| crystal | case | functional | remark | result |
|---|---|---|---|---|
| Si(100)-(2×1), with one F on each dimer atom | etch step (*Si)2(*SiF)GeF + HF(g) → (*Si)2GeF2 + *SiHF (HF breaking the Ge-Si dimer bond; Ge in place of the reacting Si atom), 1.18 nm² cell | rev-vdW-DF2//r2SCAN+rVV10 | not checked against measurements | E_ads before reaction (negative = bound) -0.38 eV; ΔE_rxn (separated reactants → product) -0.63 eV |
| low-cristobalite SiO2(101) with 4.9 single silanol groups per square nanometre | reaction O-H* + SiH2(NEt2)2 → O-SiH2(NEt2)* + HNEt2 (first ligand exchange), 1.63 nm² surface cell | ωB97M-V//r2SCAN+rVV10 | not checked against measurements | E_ads before reaction (negative = bound) -1.04 eV; E_rxn (separated products vs. separated reactants) -1.02 eV; reaction energy at the most stable site found, from separated reactants to separated products -1.09 eV; reaction energy ΔE, separated reactants → adsorbed products (before desorption) -1.47 eV; E_des of the gaseous product 0.45 eV |